At the r²SCAN level, an O atom (bonded to 1 Ga and 2 Zn; to 1 In, 1 Ga and 1 Zn without the defect; 3.23 Å from the defect) at an O vacancy holding one H (charge -1; as H on metal; the missing O was bonded to 2 In and 2 Zn; nearest metals Zn at 1.7 Å, Zn at 1.9 Å, In at 2.7 Å, In at 2.7 Å and Ga at 3.2 Å) in a-InGaZnO$_4$ obtained at a quenching rate of 270 K ps⁻¹ (remark: such values missed their lab check; a learned potential made the glass; metals trap two of the electrons, and in HSE06 such forms are almost never as stable as charge +1; includes a lasting rearrangement of the glass) shows a ¹⁷O C_Q of 4.31 MHz and a quadrupolar asymmetry of 0.76. At the scalar-relativistic Hartree-Fock level, the Nb + Re system (two neutral atoms in free space) (lowest state found, impact parameter b = 0, vs. E$_{cm}$) (remark: not checked against measurements) shows a distance of closest approach at 300 eV of 0.943 Å, a distance of closest approach at 1000 eV of 0.711 Å and a distance of closest approach at 3000 eV of 0.523 Å. According to RPBE-D3//r2SCAN+rVV10, NH2 adsorbed on fluorinated β-Ga2O3(010), with 2.9 terminal F and 8.7 bridging F per nm² (coverage 0.73 per nm², intact) (remark: not checked against measurements; the surface is metastable, as it has a lower form) has an E$_{ads}$ (negative for stable adsorption) of -1.42 eV. At the r2SCAN+rVV10 level, the reaction CH(CH3)2* → H* + C3H6(g) (β-hydride elimination; the group's β H atom goes to a surface Si atom that is two bonds from its site) at the two atoms of one dimer (Si-CH(CH3)2 and Si-H) on otherwise clean Si(001)-(2×1) surface (cell cross-section 2.36 nm² parallel to the surface) (remark: not checked against measurements; a state with two lone dangling bonds may have a lower, spin-polarized form) shows an activation energy E$_a$ of 1.77 eV, an E$_b$,rev referenced to the adsorbed products of 0.74 eV and an energetic span δE, max(E$_j$ − E$_i$) with state j after state i, desorption included of 1.79 eV. At the r2SCAN+rVV10 level, the reaction HF(g) → HF(surface, split or whole) on hydroxylated monoclinic HfO$_2$(001) with 7.6×10¹⁴ bridging OH/cm², after adsorbing 5.7×10¹⁴ HF/cm² (simulation cell with a 1.05 nm² cross-section parallel to the surface) (remark: not checked against measurements; a rebuilt layer, which a real surface needn't reach) shows an average reaction energy from zero to this coverage of -1.62 eV and an average ΔE of reaction over the coverage range from 3.8 per nm² to the present coverage of -1.53 eV. At the r²SCAN level, N_O in amorphous In-Ga-Zn-O (In:Ga:Zn = 2:1:1) (fourfold O site in the pristine host, with Zn at 1.98 Å and In at 2.07, 2.15 and 2.28 Å) (remark: a learned potential made the glass; not checked against measurements, and a related check on crystals missed; a single hole may be bound too weakly; one site in one model) shows a correlation energy U of -0.49 eV. According to rev-vdW-DF2, Cu2Al3 (space group P-3m1) has an E$_f$ of -0.17 eV per atom. According to r2SCAN+rVV10, butanoic acid adsorbed on amorphous SiO2 with 4.1 OH per nm² (1.45 nm² cell) (remark: one patch of a glass that a learned potential made; the slab has a lower form) has a closest O···H contact, O of the molecule to H of the surface of 1.76 Å, a closest H···O contact, H of the molecule to O of the surface of 1.81 Å and a net Bader charge of the adsorbed molecule of 0.03 e. According to transition-state theory on r2SCAN+rVV10, RuO4 adsorbed on a full inhibitor layer of CF3COOH (bound by CF3COOH → C2O2F3* + ½ H2; 6.3 per nm²) on Ru(0001) (clean surface) (surface cell area 1.57 nm², p = 10 Pa) (remark: not checked against measurements; it binds more strongly between the inhibitors; with estimated vibrations) has a log10(θ) at adsorption-desorption equilibrium for the intact molecule, 250 °C, reactions ignored of -9.4. At the rev-vdW-DF2//r2SCAN+rVV10 level, the reaction O-H* + SiMe3(NMe2) → O-SiMe3* + HNMe2 (first ligand exchange) on hydroxylated α-Al2O3(0001), with 5.1 terminal OH and 5.1 bridging OH per nm² (1.37 nm² cell) (remark: not checked against measurements) shows an adsorption energy before reaction (negative if bound) of -0.65 eV, a reaction energy from separated reactants to separated products of -0.87 eV, an energy of the adsorbed products relative to the separated reactants, before desorption of -1.17 eV and a desorption energy of the volatile product of 0.30 eV. At the HSE06 level, silicon dangling bond with two N neighbors and one O neighbor, near the interface between Si(001) and Si$_2$N$_2$O (3.4 Å into the amorphous Si2N2O from interface 2, total charge 0, reaction: Si-F + H2O → Si-OH + HF) (remark: one path at one site in one model; not checked against measurements) shows a ΔE$_{IS}$ relative to a lone neutral passivated DB and H$_2$O gas of 0.54 eV and a transition-state energy relative to the isolated neutral passivated site and gas-phase H$_2$O of 2.07 eV. At the r2SCAN+rVV10//rev-vdW-DF2 level, the tungsten (110) surface with adsorbed SiF (1.14 nm² of surface per periodic cell) (remark: a forced packing, past saturation) shows an E$_f$/adsorbate (mean) at 14.1 per nm², gas references HF, SiH$_4$ and H$_2$ of -2.17 eV. At the transition-state theory on optB88-vdW//r2SCAN+rVV10 level, the reaction Ru(EtCp)2 → C14H17Ru* + H* (by C-H scission; Ru(EtCp)2 = bis(ethylcyclopentadienyl)ruthenium) at a full inhibitor layer of pivalic acid (bound by tBuCOOH → C5H9O2* + ½ H2; 3.4 per nm²), less one molecule per cell, on Cu(111) (clean surface) (surface cell area 1.48 nm², p = 10 Pa) (remark: not checked against measurements; assumes that the H is carried off; the inhibitors move aside, over an unknown barrier; with estimated vibrations) shows a lg(r$_{net}$ / s⁻¹) per site, competing pathways excluded, T = 150 °C of -4.5, a lg(r$_{net}$ / s⁻¹) per site, competing pathways excluded, T = 250 °C of -3.8 and a lg(r$_{net}$ / s⁻¹) per site, competing pathways excluded, T = 350 °C of -3.2. According to r²SCAN, an In atom (bonded to 5 O; to 6 O without the defect; 2.85 Å from the defect) at an O vacancy (charge +2; the missing O was bonded to 3 In and 1 Zn; nearest metals Zn at 1.9 Å, In at 2.1 Å, In at 2.4 Å, In at 2.9 Å and In at 3.3 Å) in amorphous In-Zn oxide (In:Zn = 2:1) (remark: such values missed their lab check, which had only other elements; a learned potential made the glass; includes a lasting rearrangement of the glass) has a C_Q(¹¹⁵In) of 188 MHz and a quadrupolar asymmetry of 0.55. According to rev-vdW-DF2, the surface reaction BHF_ads → BH_ads + F_ads on single-crystal Ir(211) (remark: not checked against measurements) has a ΔE of reaction with adsorbates at infinite separation of -0.17 eV. At the B2GP-PLYP-D3(BJ)//ωB97X-D3(BJ) level, dissociative ionization of gaseous ZrCl$_2$(NH$_2$)$_2$ by electron impact to give ZrCl$_2$(NH$_2$) + NH$_2$⁺ + 2 e⁻ (remark: not checked against measurements) shows a thermochemical threshold at 0 K of 15.33 eV.